Computed values

| compound | symmetry | case | lab value | method | result |
|---|---|---|---|---|---|
| SrYbGa4 | P6/mmm | - | - | r2SCAN meta-GGA | ΔE_f -0.6 eV/atom |
| KYMn2O6 | Cmmm | - | - | r2SCAN meta-GGA | cell volume per atom 11 A^3/atom |
| V3Cr2OsSi2 | Pmm2 | no spin | - | r2SCAN meta-GGA | calculated density 8.50 g cm⁻³; cohesive energy (E_coh) 5.24 eV/atom; total DOS at the Fermi energy 0.60 per eV per atom |
| Cs3Sn2Br7 | I4/mmm | - | - | HSEsol | calculated min. direct gap 1.16 eV; calculated density 4.09 g cm⁻³; formation energy with respect to competing phases 7 meV per atom |
| BaSmCuS3 | Cmcm | - | - | DFT (PBE) | cell volume per atom 24 A^3/atom |
| Na5V3O8 | P1 | - | - | r2SCAN meta-GGA | calculated density 3.86 g cm⁻³; formation energy with respect to competing phases 85 meV per atom; cohesive energy (E_coh) 4.91 eV/atom |
| magnesium metaborate (MgB2O4) | P-1 | - | - | r2SCAN+rVV10 | cell volume per atom 10 A^3/atom |
| tetragonal cesium azide | - | - | formation enthalpy -2.4 kcal/mol (298 K) | r2SCAN meta-GGA | ΔE_f -0.2 eV/atom |